Calculated properties

[optB86b-vdW] HfSSe/HfSe2 heterobilayer (top/bottom) in AbC/BaC stacking, upper layer Se-Hf-S bottom to top, registry given bottom first, anions in caps, strained to a shared lattice constant a (remark: not checked against measurements; sensitive to the choice of valence shells): energy referenced to the AbC AcB stacking order = 2.17 meV per unit cell, vertical separation between the closest atomic planes of neighboring layers = 3.123 Å
[r²SCAN+rVV10] a bilayer of PtSSe (Se-Pt-S from the bottom) on SnS2 midway between AbC AcB and AbC BaC stacking, sites lettered from the bottom, anions in capitals, strained to a common lattice (remark: not checked against measurements): energy referenced to the AbC AcB stacking order = 20.28 meV per unit cell, vertical separation between the closest atomic planes of neighboring layers = 3.249 Å, electrostatic potential step Δφ across the slab (vacuum above minus below) = -778.5 mV
[optB86b-vdW] SnSSe-on-PtSe2 bilayer with the SnSSe layer ordered Se-Sn-S upward, in the intermediate stacking midway between AbC AcB and AbC BaC, registry given bottom first, anions in caps, strained to a shared lattice constant a (remark: not checked against measurements; sensitive to the choice of valence shells): energy referenced to the AbC AcB stacking order = 15.17 meV per unit cell, vertical separation between the closest atomic planes of neighboring layers = 3.102 Å